DFT results

NdCoB2 in Pmn21 by PET-OMat-S (machine-learned potential) (remark: without LO-TO splitting) -> highest phonon wavenumber at q = 0 (without LO–TO splitting) 1031 cm⁻¹
CoNiSi4 in P4/mmm by GFN1-xTB (tight binding) -> volume 14.2 Å³ per atom
CaNi2O4 in Cmcm by r²SCAN -> magnetization M 0.29 Bohr magnetons per atom
In3Al4P4As3 in R3m by MACE-MPA-0 (machine-learned potential) -> lowest ω_opt(Γ) (< 0 if imaginary) 32.70 cm⁻¹
Mo6PtAl in Pm-3, +3% uniaxial strain along [110] by GGA-PBEsol -> ρ 10.85 g/cm^3, average nearest-neighbour interatomic distance 2.517 Å, minimum first-shell distance around Mo 2.417 Å, maximum first-shell bond length around molybdenum 3.109 Å, mean lateral strain ε_lat -0.890 %
Cs3RbClI3 in R-3m, +2% biaxial strain in the (10-10) plane, other dimensions held by HSE06@PBE -> theoretical band gap 4.63 eV
Sn2GeSi in Pmm2 by PET-OMat-S (machine-learned potential) -> volume 28.8 Å³ per atom
Mg3CdHgSSe4 in Pm, +1.2% isotropic strain within the (001) plane by GGA-PBEsol -> maximum first-shell bond length around cadmium 2.646 Å, perpendicular strain ε⊥ along the (001) normal -1.072 %
W3MoO12 in P4/mmm, +2.4% isotropic strain within the (110) plane by HSE06@PBE -> theoretical direct band gap 1.845 eV
half-Heusler NbRuSb by r²SCAN -> theoretical band gap 0.56 eV
SnGe5N8 in R-3m, -0.8% isotropic strain within the (11-20) plane by r²SCAN -> energy difference ΔE with respect to the unstrained lattice 2.684 meV/atom, mean in-plane stress σ∥ (positive = tensile) -4.532 GPa
Sn3Si in P3m1, uniaxial [0001] strain of -0.75% by PET-OMat-S (machine-learned potential) -> volume 32.1 Å³ per atom
SnGeO4 in I-4m2, uniaxial [001] strain of -1.2% by GGA-PBE -> volume 12.5 Å³ per atom
willemite-II silicon nitride by PBE+D3 (remark: doubtful: the k-points may have missed a band edge, or a crossing of bands) -> electron effective mass m* 0.83 mₑ; vs experiment: Si3N4 (amorphous): electron mass 0.5 m_e (film, approximate value)
BaPbZr2O6 in P4/mmm, uniaxial [110] strain of -3% by GGA-PBEsol -> volume 14.3 Å³ per atom
NaKCl2 in R-3m by LAK -> formation energy per atom -2.22 eV per atom